Simulation summary

Within r2SCAN+rVV10, an isolated Ru adatom on Au(111) under 1.5% biaxial tensile strain is found to have a d(ad–Au), shortest, most stable site of 2.59 Å, a zad − z_top(clean) at the lowest-energy site of 1.76 Å, a Bader charge in the most favourable adsorption site of 0.45 e, an abs(μ_spin) on the adatom (Hirshfeld, lowest site) of 2.82 Bohr magnetons and an energy cost of moving from the fcc to the hcp hollow of 0.071 eV.